We ran harmonic transition-state theory on rev-vdW-DF2 on the reaction Al(iPr-amd)Cl* → AlCl* + iPr-amd* on Al-terminated Ni2Al3(10-11) (iPr-amd: N,N'-diisopropylacetamidinate) (remark: this method missed its lab check on barriers) and found that its decadic logarithm of the forward rate coefficient in s⁻¹ at 200 °C is 1.1, its decadic logarithm of the forward rate coefficient in s⁻¹ at 300 °C is 3.4, its decadic logarithm of the forward rate coefficient in s⁻¹ at 400 °C is 5.0 and its log10 of the reverse rate constant in s⁻¹ at 300 °C, per site at unit coverages is 1.1.